rhombohedral Ca$_{3}$N$_{8}$Ta$_{3}$Ti (space group R$\bar{3}$m, No. 166) / DFT (r2SCAN) / density of states at the Fermi level with spin-orbit coupling: 0.15 per eV per atom / cohesive energy with SOC: 6.24 eV atom⁻¹
Nd2Zn5Sn (space group Cmcm) / DFT (r2SCAN) / density of states at the Fermi level with spin-orbit coupling: 0.40 per eV per atom
trigonal Ru$_{3}$Sc$_{2}$Sn (space group P$\bar{3}$m1, No. 164) / DFT (r2SCAN) / density of states at the Fermi level with spin-orbit coupling: 0.69 per eV per atom
TiV5Sn2 (space group P-4m2) / DFT (r2SCAN) / density of states at the Fermi level with spin-orbit coupling: 0.54 per eV per atom
Pd4Au3 (space group Immm) / DFT (r2SCAN) / density of states at the Fermi level with spin-orbit coupling: 0.86 per eV per atom
Ca2Pd5Sn (space group I4mm) / DFT (r2SCAN) / density of states at the Fermi level with spin-orbit coupling: 0.25 per eV per atom
hexagonal AgSn (space group P6$_{3}$/mmc, No. 194) / DFT (r2SCAN) / density of states at the Fermi level with spin-orbit coupling: 0.36 per eV per atom
tetragonal Al$_{4}$Rh$_{5}$Ta (space group P4/mmm, No. 123) / DFT (r2SCAN) / density of states at the Fermi level with spin-orbit coupling: 0.26 per eV per atom / cohesive energy with SOC: 5.86 eV atom⁻¹
tetragonal Mn$_{2}$MoNSn (space group P4/mmm, No. 123) / DFT (r2SCAN) / density of states at the Fermi level with spin-orbit coupling: 0.54 per eV per atom
tetragonal Au$_{5}$CaSc$_{4}$ (space group P4/mmm, No. 123) / DFT (r2SCAN) / density of states at the Fermi level with spin-orbit coupling: 0.55 per eV per atom
tetragonal Cu$_{2}$Pt$_{9}$Zn (space group P4/mmm, No. 123) / DFT (r2SCAN) / density of states at the Fermi level with spin-orbit coupling: 0.78 per eV per atom / cohesive energy with SOC: 4.83 eV atom⁻¹
Cu3HfSe4 (space group P-43m) / DFT (r2SCAN) / density of states at the Fermi level with spin-orbit coupling: 0.96 per eV per atom